compound & symmetry & system & method & remark & result \\
\hline
the first intermediate in the aqueous cleavage of the Si-O bond of Si(OSiH3)F2-OSiH3 (a cluster model of SiO2) by water & - & 4 further explicit waters, in pure water, associative path; at this point: adduct & B3LYP-D4/C-PCM & - & interatomic distance r(Si-O) for the bond to the departing group 1.643 Å \\
amorphous HfO2 with 6.7 OH per nm², then modified (OH replaced by Cl: 1.7 per nm²) & - & recoil ejection of Cl from the surface, kick along the outward normal to the Cl atom, which has 2 Cl-Hf bonds to the surface and lies 2.32 Å below the highest atom, 1.19 nm² cell at 0 K & r2SCAN molecular dynamics & not checked against measurements; it probably comes clear as an ion, and the cost of making it neutral is counted; a learned potential made the glass & estimated residual outward kinetic energy of Cl after escape, for a recoil energy of 6.859 eV 0.11 eV \\
ordered Hf₀.₅Zr₀.₅O₂ & Pc & (Sc_Hf–N_O) defect complex, ferroelectric orthorhombic phase with alternating (001) planes of Hf and Zr, q = 0, at the O site neighboring 2 Hf at 2.04–2.13 Å and 1 Zr at 2.17 Å & DFT-r2SCAN & such values missed their lab check & initial-state O 1s core-level shift (CLS, binding-energy scale) from pristine bulk for one atom in the shell 3.1 Å from the defect center, higher in value of the shell's 2 site classes -0.10 eV; initial-state shift in O 1s core-electron binding energy (ΔCEBE) from its perfect-crystal value, for a single atom 3.4 Å from the defect center -0.04 eV; initial-state shift in O 1s core-electron binding energy (ΔCEBE) from its perfect-crystal value, for a single atom 3.5 Å from the defect center -0.08 eV; initial-state shift in O 1s core-electron binding energy (ΔCEBE) from its perfect-crystal value, for a single atom 3.7 Å from the defect center 0.19 eV; initial-state shift in O 1s core-electron binding energy (ΔCEBE) from its perfect-crystal value, for a single atom 4.0 Å from the defect center -0.08 eV; initial-state shift in O 1s core-electron binding energy (ΔCEBE) from its perfect-crystal value, for a single atom 4.2 Å from the defect center 0.17 eV \\
adsorbed Al(CH₃)Cl on the Al-terminated ZrAl₃(110) slab in the D0₂₃ structure & - & - & RPBE//rev-vdW-DF2 & the same calculation in rev-vdW-DF2 missed its lab check & E_form using solid Al and CH₄, HCl and H₂ gases as references -1.07 eV \\
the aqueous cleavage of the Si-O bond of Si(OSiH3)2(OCH3)-OSiH3 (a cluster model of SiO2) by H3PO4 & - & 3 further explicit waters, etchant at 1 mol/L, associative path & LC-ωPBE-D3(BJ)/SMD//B3LYP-D4 & this method missed its lab check; a lower path may exist & Δ‡G at 25 °C (greatest increase from the reactants or any preceding local minimum) 71.1 kJ mol⁻¹; log10 of the Eyring rate constant per bond (s⁻¹) at 25 °C and 1 M etchant 0.3 \\
InP (F-43m) with F on 3.12% of the P sites (6.1×10²⁰ cm⁻³) & - & periodic array of neutral dopants, at the undoped r2SCAN+rVV10 lattice, second-lowest competing form, site symmetry 3m & DFT-r2SCAN & not checked against measurements & energy difference from the preferred form (site symmetry mm2) 0.33 eV; mean NN distance d_NN of F 2.547 Å; length of the shortest bond to fluorine 2.347 Å; maximum nearest-neighbour distance of F 3.148 Å; displacement of the F atom from its ideal lattice site 1.06 Å \\
bixbyite Y₂O₃ exposing an adsorbate-free (111) plane & - & surface Y atom (bonded to 5 O, and to O of the adsorbate; 0.8 Å below the adsorbate-free surface's top heavy atom; one of 2 alike) beside reacted EtOH (split into C2H5O (on Y) and H (on O)), surface coverage 0.52 nm⁻² & r2SCAN on r2SCAN+rVV10 geometries & other products may be lower & Bader atomic charge q(Y) in the electronic ground state 2.23 e; Bader charge on core-ionised Y, counting the hole's positive charge 2.55 e \\
TaN/o-Hf₀.₅Zr₀.₅O₂/TaN stack in short circuit ((001)-oriented Pca2_1 film, Ta-terminated (111) electrodes) & - & 8 cation planes thick, ordered alloy, rock-salt TaN strained to fit the film, abrupt single-domain model, polarization counted from cubic fluorite, with 1/2 N added for each outermost cation at its top interface, polarized toward the top interface, planes counted from the interface that the polarization points away from & r2SCAN+rVV10 & not checked against measurements; an electrode reconstructed; the film became distorted at an interface & mean net Bader charge on the cations of cation layer 1 2.29 e; mean net Bader charge on the cations of cation layer 2 2.66 e; mean net Bader charge on the cations of cation layer 3 2.67 e; mean net Bader charge on the cations of cation layer 4 2.67 e; mean net Bader charge on the cations of cation layer 5 2.67 e; mean net Bader charge on the cations of cation layer 6 2.61 e \\
dissociation of adsorbed CH₃CH₂I into adsorbed CH₂CH₂I and H on Cl-precovered Mo(110) (8.9 Cl atoms per nm²) & - & A = 1.12 nm² & rev-vdW-DF2 & the barrier may be too high, as the path starts above the reactants' lowest state; the layer rearranges into a higher form than its reference, and a lower one may exist & C-H bond length in the transition state (breaking bond) 1.54 Å; magnitude of the imaginary frequency at the transition state in the rigid-slab approximation 904 1/cm; q_ads(TS), net Bader charge -0.37 e; ZPE correction to the forward barrier -0.14 eV \\
a-InGaO (In:Ga = 2:1) & - & O atom (bonded to 2 In and 1 Ga; 2.37 Å from the defect) at an O vacancy (charge +2; the missing O was bonded to 4 In; nearest metals In at 1.8 Å, In at 2.3 Å, In at 2.5 Å, In at 2.8 Å and Ga at 3.5 Å) & LAK on r2SCAN geometries & such values missed their lab check; a learned potential made the glass; includes a lasting rearrangement of the glass & ¹⁷O quadrupolar coupling constant C_Q -5.04 MHz \\
c-BN & - & (Si_B–C_N) defect complex, charge 0, atom: Si with 1 C at 1.69 Å and 3 N at 1.70 Å, part of the defect & DFT-r2SCAN & - & ground-state q_Bader(Si) 3.01 e \\
reaction Ru(chd)(CO)3* → Ru(cyclo[CH2CHCHCHCHCH])(CO)3* + H* on Ru(10-11) & - & chd: 1,3-cyclohexadiene & optB88-vdW//rev-vdW-DF2 & this method puts whole depositions too far uphill; an adsorbate's ring lies on the surface, and has nearly left its metal & reaction energy for separately adsorbed reactants and products -0.80 eV \\
silicon monovacancy near the interface of SiO₂ with the (111) face of silicon & - & d = 1.5 Å into Si from interface 2, 4 bonded Si neighbours & DFT-r2SCAN & one site in one model; the defect moves or rebonds away from this site; includes a wider rearrangement of the stack; the same calculation in HSE06 missed its lab check & effective U for charge state +1 0.39 eV \\
[V(H₂O)₆]³⁺(aq) + C₄H₄O₆²⁻(aq) ⇌ [V(C₄H₄O₆)(H₂O)₄]⁺(aq) + 2 H₂O & - & ligand, in any protonation state: L-tartrate & r2SCAN-D4/SMD//B3LYP-D4 with 12 explicit outer waters & the same calculation in ωB97M-V/SMD missed its lab check; the method's mean absolute error on like measurements is 2.9 log units & common logarithm of the equilibrium binding constant at 25 °C 8.2 \\
Be-doped polar orthorhombic Hf₀.₅Zr₀.₅O₂ (Pca2₁) with Be on 3.12% of cation sites and charge-compensating vacancies on 1.56% of O sites & - & (001) layer under equibiaxial strain of +2%, one Zr₁₆Hf₁₅BeO₆₃ special quasi-random cell, domain-wall-free switching through Pbcm with oxygen displaced across the cation layers & DFT-r2SCAN & not checked against measurements & polarization reversal barrier 165.3 meV per formula unit; energy of the switched state referenced to the as-built state, dopants staying on the same sites 0.5 meV per formula unit; P_sp (half the switching charge along c) 75.5 μC/cm2 \\
quartz (O₂Si) & P3₂21 & Os_Si defect, charge +2, spin 1, about C2 symmetry, nucleus: O with 2 Si at 1.58 to 1.62 Å, 3.95 Å from the atom with the most spin, mean of 2 alike & DFT-HSE06 & the ground state is unsure & smallest-magnitude principal value of the ¹⁷O hyperfine tensor 0.23 MHz; intermediate-magnitude principal value of the ¹⁷O hyperfine tensor 0.36 MHz; oxygen-17 hyperfine interaction tensor eigenvalue farthest from zero -1.53 MHz; A_iso^core(¹⁷O) 0.41 MHz \\
oxidation of the Si-C bond in Si(OH)₂F-CH₃ (a low-k organosilicate cluster model) by peroxyacetic acid in aqueous solution & - & 3 more waters included explicitly, 1 mol dm⁻³ etchant, oxidation proceeds stepwise & r2SCAN-D4/SMD//B3LYP-D4 & this method missed its lab check; the change with temperature is unreliable; B3LYP-D4 and ωB97M-V disagree, so the saddle may be misplaced & log10 of the Eyring rate constant per bond (s⁻¹) at 80 °C and 1 M etchant -1.4 \\
Me-amd adsorbed on Al/Cu-terminated η2-CuAl(001) (axes b < c < a) & - & Me-amd: N,N'-dimethylacetamidinate & rev-vdW-DF2 & - & shortest N–Al bond length between adsorbate and surface 1.95 Å; max. C-N bond length (adsorbate) 1.47 Å; C-C bond length of the adsorbed species 1.51 Å \\
wurtzite GaN & P63mc & interstitial Ta, charge +3, atom: Ga with 3 N at 1.93 to 2.01 Å, 1 Ta at 2.42 Å and 5 Ga at 2.45 to 2.49 Å, part of the defect & PBEsol ΔSCF on r2SCAN geometries & such values missed their lab check, which had only other elements; metastable, as the same atoms form a lower defect & Ga 2p BE shift vs. pristine crystal 1.40 eV \\
gaseous NS & - & name: nitrogen monosulfide & binary-encounter-Bethe (BEB) theory on Hartree-Fock orbitals with an ωB97M-V threshold & this method missed its lab check & maximum total EI cross section 4.65 Å² \\
zinc-blende AsGa & F-43m & Co_Ga defect, charge -1, spin 3/2, about Td symmetry, nucleus: As with 1 Co at 2.42 Å and 3 Ga at 2.43 Å, 2.42 Å from the atom with the most spin, mean of 4 alike & DD-PBE0 on HSE06 geometries & the isotropic part lacks core polarization & isotropic hyperfine coupling to arsenic-75 46.2 MHz; ⁷⁵As dipolar hyperfine coupling A_dip (A∥ = A_iso + 2A_dip) 4.47 MHz \\
the aqueous cleavage of the Si-O bond of Si(OSiH3)F2-OSiH3 (a cluster model of SiO2) by H3PO4 & - & 6 further explicit waters, etchant at 1 mol/L, associative path & ωB97M-V/C-PCM//B3LYP-D4 & this method missed its lab check; the change with temperature is unreliable & log10 of the Eyring rate constant per bond (s⁻¹) at 80 °C and 1 M etchant -3.2; log10 of the Eyring rate constant per bond (s⁻¹) at 160 °C and 1 M etchant -2.5 \\
*SiHF₂ → *SiF₂ + *H over Pt(111) & - & - & rev-vdW-DF2 & not checked against measurements & reaction energy for separately adsorbed reactants and products -1.06 eV \\
hydroxyl-terminated α-Al₂O₃(0001) (15.3 μ-OH/nm²) & - & band of the O-H stretch of hydrogen-bonded OH bonded to two Al and Ti (the lower in wavenumber of 2 such; one mode per cell) at the reacting site after the step O-SiMe3* + TiCl4 → O-TiCl3* + SiMe3Cl (earlier: SiMe3(NMe2) binds at O-H and loses NMe2 as HNMe2), simulation cell of 1.4 nm² & DFT-PBEsol & such values missed their lab check in r2SCAN+rVV10; the product may have lower forms & harmonic vibrational frequency 3220 1/cm \\